r²SCAN predicts that tantalum-doped cubic SrTiO3 (space group Pm-3m), 6.25% Ti-site substitution, 1.0×10²¹ cm⁻³ (regularly spaced neutral dopants, constrained to the pristine r2SCAN cell) (remark: the same calculation in HSE06 missed its lab check; forms that distort the whole host were lower) has a SOC-induced change in the optical effective mass (undoped host, rigid-band approximation, same electron concentration) of 1 %.
r²SCAN gives α-Ga2O3:Ce (R-3c) with 1.56% of Ga replaced by Ce (6.5 × 10^20 cm^-3) (regularly spaced neutral dopants, constrained to the pristine r2SCAN cell) (remark: the same calculation in HSE06 missed its lab check; dopant states pin the Fermi level, so the carrier count is an estimate) a SOC-induced change in the optical effective mass (undoped host, rigid-band approximation, same electron concentration) of 0.0 %.
r²SCAN predicts that GaSb (F-43m) with 6.25% of the Sb atoms replaced by Te (1.1×10²¹ cm⁻³) (neutral dopant superlattice, r2SCAN+rVV10 cell parameters of the undoped host) (remark: the same calculation in HSE06 missed its lab check) has a SOC-induced change in the optical effective mass (undoped host, rigid-band approximation, same electron concentration) of 2 %.